## nitrided SiO2 on Si0.75Ge0.25(110) biaxially strained to Si, Si dangling bond (backed by two Si and one Ge) (charge -1; 0.3 Å into the Si0.75Ge0.25 from the interface; nearest its centre are Si at 0.0 Å, Si at 2.3 Å and Si at 2.4 Å) in a stack
PBEsol on HSE06 geometries results
remark: atoms' shifts narrowly missed their lab check; one small model of the interface
change in initial-state Si 2p binding energy caused by the defect at one atom 0.0 Å from its centre: -0.97 eV
change in initial-state Si 2p binding energy caused by the defect at one atom 2.3 Å from its centre: -0.53 eV
change in initial-state Si 2p binding energy caused by the defect at one atom 2.4 Å from its centre: -0.51 eV
change in initial-state Ge 2p binding energy caused by the defect at one atom 2.4 Å from its centre: -0.50 eV
change in initial-state O 1s binding energy caused by the defect at one atom 3.1 Å from its centre: -0.48 eV
change in initial-state O 1s binding energy caused by the defect at one atom 3.4 Å from its centre: -0.44 eV